antipolar Pbca phase of Hf0.75Zr0.25O2 with uncompensated oxygen vacancies at 6.25% of the oxygen sites, stress-free, Hf24Zr8O60 SQS supercell, one configuration by r2SCAN+rVV10 -> effective coordination number of Hf 6.6, mean bond length of Hf 2.130 Å, effective coordination number of Zr 5.7, mean bond length of Zr 2.138 Å, effective coordination number of O 3.4, mean bond length of O 2.130 Å
SrHfO3 perovskite with 2 Er on Hf sites and 1 oxygen vacancy per 8 f.u., unstressed, most stable arrangement identified, Pm space group by r2SCAN+rVV10 (remark: not checked against measurements) -> effective coordination number of Hf 6, largest displacement of Hf from its ideal site 0.04 Å, mean bond length of Er 2.137 Å, shortest bond of Er 2.030 Å, effective coordination number of Er 4.9, largest displacement of Er from its ideal site 0.12 Å
rock-salt Al0.75Sc0.25N co-doped with 4.17 at.% Ca and 4.17 at.% Hf (cation basis), stress-free, Al32Sc12Hf2Ca2N48 SQS supercell, one configuration by r2SCAN+rVV10 -> effective coordination number of Hf 5.9, mean bond length of Hf 2.149 Å, effective coordination number of N 5.7, mean bond length of N 2.100 Å